DFT results

Compound; Symmetry; Functional; Result
CaYIrPd; F-43m; r2SCAN meta-GGA; "plasma frequency 1.93 eV; rms Fermi velocity 4.66 ×10⁵ m/s; resistivity times mean free path 64.7 ×10⁻¹⁶ Ω m²"
YAsO; Imm2; r2SCAN meta-GGA; "plasma frequency 3.65 eV; rms Fermi velocity 8.79 ×10⁵ m/s; resistivity times mean free path 37.4 ×10⁻¹⁶ Ω m²; lowest plasma frequency 1.06 eV; highest plasma frequency 5.47 eV; resistivity times mean free path along best axis 19.0 ×10⁻¹⁶ Ω m²"
NiIr; P-6m2; r2SCAN meta-GGA; "plasma frequency 6.51 eV; rms Fermi velocity 4.24 ×10⁵ m/s; resistivity times mean free path 6.37 ×10⁻¹⁶ Ω m²; lowest plasma frequency 4.42 eV; highest plasma frequency 7.34 eV; resistivity times mean free path along best axis 5.60 ×10⁻¹⁶ Ω m²"
Co2 Fe1 Pd1 Se6; R3; r2SCAN meta-GGA; "plasma frequency 2.78 eV; rms Fermi velocity 3.18 ×10⁵ m/s; resistivity times mean free path 23.2 ×10⁻¹⁶ Ω m²; lowest plasma frequency 2.61 eV; highest plasma frequency 3.09 eV; resistivity times mean free path along best axis 18.6 ×10⁻¹⁶ Ω m²"
Cu1 Mg1 Ru1 Sc1; F4̄3m; r2SCAN meta-GGA; "plasma frequency 3.23 eV; rms Fermi velocity 5.27 ×10⁵ m/s; resistivity times mean free path 25.5 ×10⁻¹⁶ Ω m²"
Ag2 Ge1 Te3; Imm2; r2SCAN+rVV10; "plasma frequency 1.27 eV; rms Fermi velocity 3.40 ×10⁵ m/s; resistivity times mean free path 112 ×10⁻¹⁶ Ω m²; lowest plasma frequency 0.90 eV; highest plasma frequency 1.63 eV; resistivity times mean free path along best axis 78.1 ×10⁻¹⁶ Ω m²"
Ag8 Ca1 Zn2; C2/m; r2SCAN meta-GGA; "plasma frequency 5.70 eV; rms Fermi velocity 9.58 ×10⁵ m/s; resistivity times mean free path 15.2 ×10⁻¹⁶ Ω m²; lowest plasma frequency 5.03 eV; highest plasma frequency 6.24 eV; resistivity times mean free path along best axis 13.0 ×10⁻¹⁶ Ω m²"
ordered W₀.₅Mo₀.₅; Fd3̄m; r2SCAN meta-GGA; "plasma frequency 7.51 eV; rms Fermi velocity 9.00 ×10⁵ m/s; resistivity times mean free path 8.47 ×10⁻¹⁶ Ω m²"
Cu1 Ni2 Rh3; C2/c; r2SCAN meta-GGA; "plasma frequency 3.38 eV; rms Fermi velocity 2.18 ×10⁵ m/s; resistivity times mean free path 10.9 ×10⁻¹⁶ Ω m²; lowest plasma frequency 3.09 eV; highest plasma frequency 3.67 eV; resistivity times mean free path along best axis 9.95 ×10⁻¹⁶ Ω m²"
Co4 La8 Sr1; I4/m; r2SCAN meta-GGA; "plasma frequency 2.21 eV; rms Fermi velocity 2.57 ×10⁵ m/s; resistivity times mean free path 28.4 ×10⁻¹⁶ Ω m²; lowest plasma frequency 1.88 eV; highest plasma frequency 2.76 eV; resistivity times mean free path along best axis 18.6 ×10⁻¹⁶ Ω m²"
Mg1 Rh3; I4/mmm; r2SCAN meta-GGA; "plasma frequency 4.58 eV; rms Fermi velocity 4.04 ×10⁵ m/s; resistivity times mean free path 10.5 ×10⁻¹⁶ Ω m²; lowest plasma frequency 3.83 eV; highest plasma frequency 4.91 eV; resistivity times mean free path along best axis 10.2 ×10⁻¹⁶ Ω m²"
CrGeTe6; C2/m; r2SCAN+rVV10; "plasma frequency 1.98 eV; rms Fermi velocity 3.68 ×10⁵ m/s; resistivity times mean free path 51.8 ×10⁻¹⁶ Ω m²; lowest plasma frequency 1.00 eV; highest plasma frequency 2.94 eV; resistivity times mean free path along best axis 25.5 ×10⁻¹⁶ Ω m²"